{"compound": "AlBN2", "system": "slab model of the (11-20) surface, t ≈ 7 Å, outermost N atoms replaced with Sb", "method": "rev-vdW-DF2", "EA [eV]": 3.94}
{"compound": "Cu2TlTe2 (100) surface", "space_group": "No. 139", "system": "t_film = 3.9 Å", "method": "PBEsol", "electron work function [eV]": 4.96}
{"compound": "LaAuO2 (11-20) surface", "space_group": "No. 166", "system": "t_film = 5.8 Å", "method": "PBEsol+D3", "EA [eV]": 1.54}
{"compound": "SnSiO4", "space_group": "Cmmm", "system": "N substituting for O (4-fold site), 1 in 16", "method": "PBEsol", "cell parameter a [Å]": 6.290, "length of lattice vector b [Å]": 6.459, "cell parameter along the c axis [Å]": 2.965, "mean distance between the dopant and its 4 nearest neighbours [Å]": 2.052, "per-atom volume change ΔV/V0 [%]": 0.877}
{"compound": "MnCdPI (11-20) surface", "space_group": "No. 156", "system": "t_film = 7.8 Å", "method": "PBE", "remark": "doubtful: the cells may differ in a second way, such as a distortion that only some of them made, so their differences needn't come from the stated change", "ionization potential (IP) [eV]": 4.73}
{"compound": "ordered Ge0.5Si0.5O2 (010) surface", "space_group": "No. 18", "system": "t_film = 4.7 Å", "method": "rigid-ion Morse (force field)", "surface formation energy [J/m2]": 1.30}
{"compound": "Ruddlesden–Popper Cs2CdCl4", "method": "PBE", "calculated direct gap Eg,dir [eV]": 3.481}
{"compound": "NaCl-type NaH (001) surface", "system": "t_film = 16.8 Å", "method": "r2SCAN", "remark": "doubtful", "shortest interatomic distance [Å]": 2.379}
{"compound": "Hf4SeS3Te4", "system": "sheet", "method": "WC", "remark": "doubtful: it includes the strain energy of another functional's geometry", "alloy formation energy referenced to the corresponding HfSeTe and HfSTe sheets [meV per atom]": -0.281}
{"compound": "ZrSiC2 (11-20) surface", "space_group": "No. 160", "system": "t_film = 4.9 Å", "method": "PBEsol", "surface formation energy [J/m2]": 1.76}
{"compound": "ZnO", "space_group": "F-43m", "system": "(110) surface, 11.5 Å film", "method": "PBE", "mean NN distance [Å]": 1.961, "z_max − z_min of the slab's atomic positions [Å]": 9.832, "shortest interatomic distance [Å]": 1.878}
{"compound": "RhNi2Al3", "space_group": "No. 12", "method": "PBEsol", "cell parameter a [Å]": 8.335, "length of lattice vector b [Å]": 5.692, "cell parameter along the c axis [Å]": 6.513, "density [g/cm^3]": 6.779, "mean NN distance [Å]": 2.495, "conventional unit cell angle β [degrees]": 107.2}